| Formula | Symmetry | System | Functional | Result |
|---|---|---|---|---|
| GeBi₃SbTe₇ | P3m1, No. 156 | V_{Te}× (site 3 of 7), 36-atom simulation cell | rev-vdW-DF2 | theoretical largest energy gap near the Fermi level 0.282 eV; theoretical energy gap between occupied and unoccupied states 0.282 eV |
| Rb₂Mg₂SbBi | P4mm, No. 99 | - | DFT (LDA) | theoretical largest energy gap near the Fermi level 0.791 eV; theoretical energy gap between occupied and unoccupied states 0.791 eV |
| Zr₃Ge₃N₈ | R3, No. 146 | V_{Ge}×, 28-atom simulation cell | HSE06@PBE | theoretical largest energy gap near the Fermi level 1.910 eV; theoretical energy gap between occupied and unoccupied states 0.821 eV; net spin magnetization integrated over the cell 2 Bohr magnetons; largest on-site spin moment 0.180 Bohr magnetons |
| HfTiS₄ | P3̄m1, No. 164 | - | hybrid DFT (HSE06) | theoretical largest energy gap near the Fermi level 0.856 eV; theoretical energy gap between occupied and unoccupied states 0.856 eV |
| SiGe₃S₈ | C2, No. 5 | - | r²SCAN+rVV10 | theoretical largest energy gap near the Fermi level 1.875 eV; theoretical energy gap between occupied and unoccupied states 1.875 eV |
| Al₂PAs | Pm, No. 6 | Te_{As} (site 2 of 3), substitution level 1/6 | DFT-PBE | theoretical largest energy gap near the Fermi level 1.153 eV; theoretical energy gap between occupied and unoccupied states 0.000 eV |
| GeSi₂N₄ | P2₁/m, No. 11 | - | HSEsol | theoretical largest energy gap near the Fermi level 5.231 eV; theoretical energy gap between occupied and unoccupied states 5.231 eV |
| Ga5AlP3As3 | Pm | Bi substituting for As (site 2 of 3), 1 in 6 | DFT (LDA) | theoretical largest energy gap near the Fermi level 0.575 eV; theoretical energy gap between occupied and unoccupied states 0.575 eV |